Within harmonic transition-state theory on rev-vdW-DF2, CH3N(CH3)CH2CH* → CH3N(CH3)CHCH* + H* on the Al-terminated NiAl(100) surface (remark: this method missed its lab check on barriers) is found to have a 200 °C forward rate constant, log10(k/s⁻¹) of 5.4, a 300 °C forward rate constant, log10(k/s⁻¹) of 6.8, a 400 °C forward rate constant, log10(k/s⁻¹) of 7.8 and a log10(k_rev/s⁻¹) at 300 °C, per site at unit coverages of 2.2.
the elementary step NHNH* + * → NHN* + H* on Rh(100) was studied in harmonic transition-state theory on rev-vdW-DF2 (remark: this method missed its lab check on barriers), where its 200 °C forward rate constant, log10(k/s⁻¹) equals 3.0, its 300 °C forward rate constant, log10(k/s⁻¹) equals 4.9, its 400 °C forward rate constant, log10(k/s⁻¹) equals 6.2, its log10(k_rev/s⁻¹) at 300 °C, per site at unit coverages equals 4.0 and its reactive sticking coefficient at 300 °C (log10) equals 0.0.